Crystal & Case & Method & Remark & Quadrupole coupling C_Q of ¹⁷O [MHz] \\
\hline
amorphous InGaZnO4 & O atom (bonded to 2 In and 2 Ga at 2.04 to 2.20 Å), pristine, quenched model 6 & LAK on r2SCAN geometries & such values missed their lab check; a learned potential made the glass & 2.55 \\